Calculated properties

Compound  Symmetry  Case  Method  Remark  Result
low quartz (silica)  -  N–Mg complex (NO–MgSi), in its lowest form at each charge  DD-r2SCAN  not checked against measurements  relaxation volume (charge +2, Fermi level at the valence band top) 5.4 Å³; relaxation volume (charge +2, Fermi level at the conduction band bottom) 46.7 Å³
nickel disilicide  Fm-3m  La diffusion via vacancies, on Si's site, paired with a vacancy of Si  PBEsol on r2SCAN geometries  not checked against measurements; an upper bound; activation energies built on it missed their lab check  migration barrier (in all three dimensions) 1.83 eV
silicon carbide  F-43m  V substituting for Si at the Si core of a 90° Shockley partial, Burgers vector 1/6⟨112⟩, line along ⟨110⟩, glide plane (111), core structure: glide set, with the double-period reconstruction, one defect per 12.3 Å of line  DFT-r2SCAN  -  distance from V to its nearest atom (in the bulk, charge +1) 1.92 Å; Löwdin charge of V (in the bulk, charge +1) 1.18 e
Si–Ge bond cleavage in Si(GeH<sub>3</sub>)(OH)<sub>2</sub>-GeH<sub>3</sub> (a cluster model of SiGe) by OH⁻ in aqueous solution  -  6 further explicit waters, etchant at 1 mol/L, associative path  ωB97M-V/C-PCM//B3LYP-D4  this method missed its lab check; ωB97M-V's barriers for Ge and SiGe are far above those from measured etch rates  Gibbs energy barrier at 25 °C (largest rise from the reactants or any minimum reached first) 60.6 kJ/mol; log10 of the Eyring rate per bond in s⁻¹ (25 °C, 1 mol/L of etchant) 2.2
cubic Y2O3  Ia-3  Ge on Y's site next to N on O's site, charge -1, spin 1/2, on the Y site with 6 O at a mean 2.28 Å, about C1 symmetry, nucleus: O with 3 Y at 2.13 to 2.22 Å, 2.98 Å from the atom with the most spin  DD-PBE0 on HSE06 geometries  this charge is never the stable one  isotropic ¹⁷O hyperfine coupling a -34.6 MHz; axial ¹⁷O hyperfine coupling b (A∥ = a + 2b) -7.53 MHz; quadrupole coupling eQVzz/h of ¹⁷O -1.48 MHz; net spin on the atom (in its Voronoi cell) 0.062 electrons
Be on Zr's site in amorphous ZrB2  -  mean over sites  DFT-r2SCAN  a learned potential made the glass  magnetic moment of Be 0 μB; distance from Be to its nearest atom 1.95 Å
ligand-exchange channel of the gas-phase RuF5 + SiH3N(CH3)2 reaction leading to Ru(N(CH3)2)F4 + SiH3F  -  -  PBE0-D3(BJ) on a saddle from the learned potential OrbMol-v2  not checked against measurements; DFT didn't confirm this saddle  transition-state electronic energy relative to the separated reactants (doublet path) -72.0 kJ/mol
α-GeSe  Pnma  Sc on Ge's site  DFT-HSE06  less sure for a partly filled d or f shell; a charge may not be stable; this method missed its lab check  transition level above valence band (+1/0) 1.23 eV; transition level below conduction band (+1/0) 0.13 eV; transition level above valence band (0/-1) 1.30 eV; transition level below conduction band (0/-1) 0.06 eV